| Compound | Symmetry | Case | Functional | Average DOS within approximately ±0.4 eV of the Fermi level [states/eV per atom] |
|---|---|---|---|---|
| NiTaSi | Pnma, orthorhombic | neutral Ni-on-Ta antisite (NiTa), 24-site supercell | r²SCAN | 0.518 |
| ordered Mg₀.₅Zn₀.₅Sc | P4/mmm, tetragonal | neutral Sc-on-Zn antisite (ScZn), 32-site supercell | DFT-LDA | 1.117 |